Calculated properties

Within TASK, Co2GeS4 in I-42m is found to have an electron effective mass m* of 1.02 m_e. orthorhombic Al2TaAsO8 in Cmmm, orthorhombic was studied in HISS (remark: doubtful), where its electron effective mass m* equals 0.69 m_e. monoclinic Ti2PtS4Se2 in C2/m, monoclinic was studied in r²SCAN+D3(BJ) (remark: doubtful), where its electron effective mass m* equals 0.88 m_e. monoclinic MgSnPAs in Cc, monoclinic was studied in MGGAC, where its electron effective mass m* equals 0.18 m_e. Within DFT-LDA, rhombohedral Sc2BaSnO6 in R3, rhombohedral is found to have an electron effective mass m* of 0.53 m_e. Within TASK, orthorhombic CsRbLi4Sb2 in Pmm2, orthorhombic (remark: doubtful) is found to have an electron effective mass m* of 0.37 m_e. Within r2SCAN meta-GGA, rhombohedral Be2Zn3S2Se3 in R3m, rhombohedral is found to have an electron effective mass m* of 0.20 m_e. Within DFT (PBEsol), Ga7P2As5 in R3m is found to have an electron effective mass m* of 0.05 m_e.